formula; symmetry; functional; mean atomic volume [A^3/atom]
Ag4Se3; I41/amd; N12; 27.8